DFT results

We ran rev-vdW-DF2 on the reaction CH3CO* + O* → CH2CO* + OH* on Ir(111) (remark: not checked against measurements) and found that its reaction energy with each species adsorbed separately is 0.49 eV. We ran r²SCAN+rVV10 on the etch step *RuO3 + *Cl → RuO3Cl(g) (the Ru is an adatom, and takes Cl from the terrace) on Ru(0001) + 4.0 Cl nm⁻² (terrace) (in-plane supercell area: 1.01 nm2) (remark: not checked against measurements; the open-shell product is less sure) and found that its ΔE to the separated products is 6.61 eV. We ran optB88-vdW//rev-vdW-DF2 on CH3C(CH2)(CH3)N* dissociation to CH3C(CH2)CH3* and N* on Mo/Si-terminated t-MoSi2(110) (remark: not checked against measurements) and found that its reaction energy with each species adsorbed separately is -0.31 eV. We ran RPBE//r²SCAN+rVV10 on the reaction Ga (adatom) + Si (top layer) → Ga (top layer) + Si (adatom) (an adatom's exchange into the top layer) on clean Si(001)-(2×1) under −3.0% biaxial strain (2.22 nm² simulation cell) (remark: not checked against measurements; a bare dimer is flat rather than buckled in some state) and found that its reaction energy is 0.73 eV. We ran rev-vdW-DF2//r²SCAN+rVV10 on the etch step (*O)SiF3 + *Si-F → *O-*Si + SiF4(g) (SiF4 leaving, with a neighbour's F; once the site has reacted with 2 HF) on α-cristobalite SiO2(101) with an F coverage of 4.9 nm⁻² (in-plane supercell area: 1.63 nm2) (remark: r2SCAN+rVV10 missed its lab check on desorption) and found that its ΔE to the separated products is 2.77 eV and its desorption energy of the product molecule is 0.23 eV. We ran rev-vdW-DF2 on the reaction MoO2(acac)* → MoO(acac)* + O* on Mo(321) (acac: acetylacetonate) (remark: this method puts whole depositions too far uphill) and found that its reaction energy with each species adsorbed separately is -0.87 eV. We ran optB88-vdW//r²SCAN+rVV10 on the reaction [C5H7O2]* + Hf(NO3)4 → NO3* + [C5H7O2]Hf(NO3)3 at a full inhibitor layer of acetylacetone (enol) (bound by Hacac + NH2* → C5H7O2* + NH3; 3.4 per nm²), less one molecule per cell, on amorphous Si3N4 with 4.3 NH2 and 4.3 NH per nm² (1.16 nm² cell) (remark: not checked against measurements; its edge-sharing tetrahedra may be unusually reactive; one patch of a glass that a learned potential made; the slab has a lower form) and found that its reaction energy before product desorption, relative to the separated reactants is -1.77 eV. When the reaction Ti(CH3CH(CH2)CH3)Cl3* + H* → TiCl3* + CH3CH(CH3)CH3* on Al-terminated γ-TiAl(110) is calculated with RPBE//rev-vdW-DF2 (remark: this method puts whole depositions too far uphill; may include the slab's own magnetism), the reaction energy with each species adsorbed separately is -0.48 eV. We ran optB88-vdW//rev-vdW-DF2 on the reaction AlH3F* → AlH3* + F* on Al-terminated Al3Ti(110) (remark: this method puts whole depositions too far uphill) and found that its reaction energy with each species adsorbed separately is 0.25 eV. We ran rev-vdW-DF2 on the dissociation step (CH3)2NNH2(ad) → N(CH3)2(ad) + NH2(ad) on β-Mo2N(001) with mixed Mo/N termination (remark: not checked against measurements) and found that its reaction energy with each species adsorbed separately is -1.80 eV. When the reaction [C2H5O]* + HfCl4 → Cl* + [C2H5O]HfCl3 at a full inhibitor layer of ethanol (bound by EtOH + OH* → C2H5O* + H2O; 5.9 per nm²) on amorphous HfO2 surface with an OH density of 6.7 nm⁻² (1.19 nm² periodic slab model) is calculated with optB88-vdW//r²SCAN+rVV10 (remark: not checked against measurements; one patch of a glass that a learned potential made), the overall reaction energy, separated reactants to separated products is -0.24 eV. We ran optB88-vdW//rev-vdW-DF2 on the surface reaction between Rh(PF3)2* and AlH3Cl* giving RhH(PF3)2* and AlH2Cl* on rhodium (111) (remark: this method puts whole depositions too far uphill; a bond is so stretched that an adsorbate may be little more than its pieces; a ligand is bound by another atom than usual) and found that its reaction energy with each species adsorbed separately is -0.13 eV.